{"compound": "IrNa4O4", "space_group": "I4/m, tetragonal", "system": "(001)-oriented surface, film thickness 7.0 Å", "method": "SevenNet-l3i5 (machine-learned potential)", "surface energy [J/m2]": 0.43}
{"compound": "In4AlP5", "space_group": "Imm2", "system": "(100) surface, 8.3 Å film", "method": "PET-OMAD-S (machine-learned potential)", "surface energy [J/m2]": 0.74}
{"compound": "MnP-type NiGe", "system": "(100)-oriented surface, film thickness 5.3 Å", "method": "DFT-PBEsol", "surface energy [J/m2]": 1.90}
{"compound": "NiPt", "space_group": "P-6m2", "system": "(11-20) surface, 6.8 Å film", "method": "DFT-PBE", "surface energy [J/m2]": 1.83}
{"compound": "SiC2", "space_group": "P-3m1, trigonal", "system": "(11-20)-oriented surface, film thickness 5.8 Å", "method": "RPBE", "remark": "doubtful: it includes the strain energy of another functional's geometry", "surface energy [J/m2]": 1.08}
{"compound": "MoSi2-type Hf2Cu", "space_group": "I4/mmm", "system": "(110) surface, 11.0 Å film", "method": "DFT-PBE", "remark": "doubtful: it includes the strain energy of another functional's geometry", "surface energy [J/m2]": 1.95}
{"compound": "β-Sn3N4", "system": "(0001)-oriented surface, film thickness 5.2 Å", "method": "PET-MAD-S 1.6 (machine-learned potential)", "surface energy [J/m2]": 1.73}
{"compound": "CuO", "space_group": "P42/mmc", "system": "(101) surface, 7.6 Å film", "method": "PET-OMAD-S (machine-learned potential)", "surface energy [J/m2]": 0.71}
{"compound": "zinc-blende InSb", "space_group": "F-43m, cubic", "system": "(110)-oriented surface, film thickness 18.8 Å", "method": "DFT-PBE", "surface energy [J/m2]": 0.36}
{"compound": "W3Ge2Si4", "space_group": "C2/m, monoclinic", "system": "(010)-oriented surface, film thickness 4.6 Å", "method": "RPBE", "remark": "doubtful: it includes the strain energy of another functional's geometry", "surface energy [J/m2]": 1.80}
{"compound": "GaInAsBi", "space_group": "P3m1, trigonal", "system": "(11-20)-oriented surface, film thickness 8.7 Å", "method": "PBE+D3(BJ)", "remark": "doubtful: it includes the strain energy of another functional's geometry", "surface energy [J/m2]": 0.49}
{"compound": "layered MoLiO2", "space_group": "R-3m, rhombohedral", "system": "(11-20)-oriented surface, film thickness 8.3 Å", "method": "DFT-PBEsol", "surface energy [J/m2]": 1.83}